| crystal | case | method | remark | E − E_polar [meV per 10-atom cell] |
|---|---|---|---|---|
| CuInP2S6-type monolayer of AgLaP2Se6 | high-symmetry nonpolar form, at the FE lattice parameters | r2SCAN+rVV10 | not checked against measurements | 110.17 |
| CuInP2S6-type monolayer of CuYP2S6 | antipolar form, alternate rows of cells reversed, at the polar phase's lattice | DFT (r2SCAN) | not checked against measurements | -80.7 |